We ran r2SCAN on CsAsTeO6 (P312) and found that its distance to the next valence band is 0.02 eV.
We ran r2SCAN on hexagonal ordered Mg₂PdGe₀.₅Si₀.₅ (P-6m2) and found that its unscreened plasma energy of free electrons is 4.75 eV, its least unscreened plasma energy over polarisations is 2.69 eV, its lowest plasmon is 14.71 eV, its sunlight absorbed by an opaque piece is 45 %, its daylight through a 10 nm film is 22 % and its width of hyperbolic range is 0.15 eV.
We ran r2SCAN+U on tetragonal Mg₆ZnFeO₈ (P4/mmm) and found that its hole mass (in the ab plane) is 23 m_e.
We ran r2SCAN+rVV10 on monoclinic AgMnSnTe₃ (P2₁/m) and found that its plasma frequency is 2.01 eV, its rms Fermi velocity is 4.14 ×10⁵ m/s, its resistivity times mean free path is 56.2 ×10⁻¹⁶ Ω m², its lowest plasma frequency is 1.28 eV, its highest plasma frequency is 2.40 eV and its resistivity times mean free path along best axis is 43.0 ×10⁻¹⁶ Ω m².
When trigonal ordered LaNi₂In₀.₅Al₀.₅ (P-3m1) is calculated with r2SCAN, the electrons per atom (filled shells, La 5d) is 2.2, the band centre from the Fermi level (filled shells, La 5d) is -2.41 eV, the electrons per atom (filled shells, La 4f) is 0.2, the band centre from the Fermi level (filled shells, La 4f) is -1.70 eV, the electrons per atom (filled shells, Ni 3d) is 8.9 and the band centre from the Fermi level (filled shells, Ni 3d) is -1.82 eV.
We ran r2SCAN on tetragonal Ti₃TaCo₂ (P4/mmm) and found that its reflectance (450 nm) is 53 %, its reflectance (550 nm) is 51 %, its reflectance (633 nm) is 53 % and its reflectance (650 nm) is 54 %.
When triclinic V(PO₄)F (vanadium fluorophosphate) (P-1) is calculated with r2SCAN+U shifted to the HSE06 gap, the onset of direct absorption at 1 per μm is 2.95 eV, the computed onset above band gap is 0.11 eV, the onset of direct absorption at 10 per μm is 3.13 eV, the direct absorption at 589 nm is 0.00 per μm and the efficiency of an ideal solar cell 0.5 μm thick by direct absorption is 5.1 %.
We ran r2SCAN on rhombohedral NdMg₂Ni₉ (R-3m) and found that its mean Bader charge (Nd) is 1.49 e, its mean Bader charge (Mg) is 1.59 e and its mean Bader charge (Ni) is -0.52 e.
We ran r2SCAN on V6Si5 (Ibam) and found that its log moment slope with log volume is 7.71 and its hydrostatic bulk modulus is 179 GPa.
When monoclinic CrV₃O₈ (Cm) is calculated with r2SCAN+U, the site moments (Cr) is 2.31 μB.
When Ba2NiAuN (P4/mmm) is calculated with r2SCAN, the unscreened plasma energy of free electrons is 3.66 eV, the least unscreened plasma energy over polarisations is 3.20 eV, the lowest plasmon is 2.74 eV, the width of clear window above plasmon is 0.00 eV, the plasmonic quality −ε1/ε2 at 633 nm is 0.27 and the sunlight absorbed by an opaque piece is 52 %.
We ran r2SCAN+U on triclinic Tl₂MnF₈ (P-1) and found that its magnetic moment is 0.00 μB per atom.
We ran r2SCAN on tetragonal Fe₂Am₂O₃Se₂ (I4/mmm) and found that its sizes of spin moments (with spin-orbit coupling, Fe) is 3.31 μB, its sizes of spin moments (with spin-orbit coupling, Am) is 5.26 μB, its sizes of spin moments (with spin-orbit coupling, Se) is 0.19 μB and its net spin moment (with spin-orbit coupling) is 3.69 μB per formula unit.
We ran r2SCAN on tetragonal Sr₂Au₃Al₄Sb (P-4m2) and found that its interband ε2 (0.5 eV) is 85, its interband ε2 (0.75 eV) is 64, its interband ε2 (1 eV) is 40, its interband ε2 (1.25 eV) is 23, its interband ε2 (1.5 eV) is 16 and its interband ε2 (2 eV) is 12.
We ran r2SCAN on hexagonal Sc₄GaC₂As (P-6m2) and found that its interband ε2 (3 eV) is 6.7 and its interband ε2 (5 eV) is 8.4.
We ran r2SCAN+rVV10 on C17H11N3O3 (P21) and found that its volume is 9.2 Å³ per atom.
When rhombohedral Pm₃Sm₅N₈ (R-3m) is calculated with r2SCAN shifted to the HSE06 gap (remark: 4f levels left out), the computed onset above band gap is 0.10 eV, the onset of direct absorption at 10 per μm is 0.84 eV, the direct absorption at 589 nm is 24 per μm and the efficiency of an ideal solar cell 0.5 μm thick by direct absorption is 19.8 %.
We ran r2SCAN+rVV10 shifted to the HSE06 gap on triclinic C₁₀H₁₀Cl₂N₂Si (P-1) and found that its refractive index at long wavelengths is 1.85, its electronic permittivity is 3.41, its refractive index at 589 nm is 1.91, its birefringence at long wavelengths is 0.367, its birefringence at 589 nm is 0.445 and its Abbe number is 16.
When tetragonal BaMgS₂ (P4/nmm) is calculated with r2SCAN, the r2SCAN gap without the coupling is 2.43 eV.
We ran r2SCAN on cubic AuIr₅S₈ (F-43m) and found that its plasma frequency is 1.34 eV, its rms Fermi velocity is 1.73 ×10⁵ m/s, its resistivity times mean free path is 51.0 ×10⁻¹⁶ Ω m² and its spin polarisation of current is 100 %.
We ran r2SCAN + SOC on orthorhombic K₂HgCl₂F₂ (Pbam) and found that its valence spin splitting is 0.00 meV, its valence spin splitting coefficient α is 0.00 eV Å, its conduction spin splitting is 0.00 meV and its conduction spin splitting coefficient α is 0.00 eV Å.
When tetragonal Mg₂Ni₄C (I4₁/amd) is calculated with HSE06, the computed band gap is 0.00 eV.
We ran r2SCAN on K2LiReO4 (I-4) and found that its nearest neighbours (Re–O) is 1.82 Å, its nearest neighbours (Li–O) is 2.01 Å and its nearest neighbours (K–O) is 2.68 Å.
We ran r2SCAN on orthorhombic ScMn₅Ga₇ (Imm2) and found that its elastic constant (C11) is 130 GPa, its elastic constant (C12) is 36.1 GPa, its elastic constant (C13) is 37.3 GPa, its elastic constant (C22) is 139 GPa, its elastic constant (C23) is 56.0 GPa and its elastic constant (C33) is 192 GPa.
We ran r2SCAN on 121Sb Mössbauer spectroscopy of CsCl-type scandium monoantimonide and found that its isomer shift against InSb (Sb) is -0.17 mm/s and its quadrupole coupling (Sb) is 0.00 mm/s.
We ran r2SCAN+rVV10 on triclinic Rb₄PdP₂S₈ (P-1) and found that its formation energy is -1.01 eV per atom.
When monoclinic C₁₂H₁₈CdN₂O₆ (C2/c) is calculated with r2SCAN + SOC, the valence spin splitting is 0.00 meV, the valence spin splitting coefficient α is 0.00 eV Å, the conduction spin splitting is 0.00 meV and the conduction spin splitting coefficient α is 0.00 eV Å.
When monoclinic YAuTe₂ (Cc) is calculated with r2SCAN+rVV10, the field gradient Vzz (Y) is 2.55 ×10²¹ V/m² and the field gradient's asymmetry (Y) is 0.73.
We ran r2SCAN on Ca2Pd3Sn2 (C2/m) and found that its width of hyperbolic range is 0.00 eV and its mean interband ε2 from 800 to 2500 nm is 35.
When tetragonal LiTl₂AgTe₄ (I-4) is calculated with HSE06, the computed least direct gap is 0.79 eV, the computed band gap with spin-orbit coupling is 0.50 eV and the computed least direct gap with spin-orbit coupling is 0.50 eV.
When tetragonal SrMnFeP₂ (I-4m2) is calculated with r2SCAN, the magnetic moment is 0.20 μB per atom.
We ran r2SCAN+rVV10 on tetragonal LaPdBi₂ (I4/mmm) and found that its unscreened plasma energy of free electrons is 3.87 eV, its least unscreened plasma energy over polarisations is 2.76 eV, its lowest plasmon is 12.66 eV, its plasmonic quality −ε1/ε2 at 633 nm is 0.10, its sunlight absorbed by an opaque piece is 42 % and its daylight through a 10 nm film is 31 %.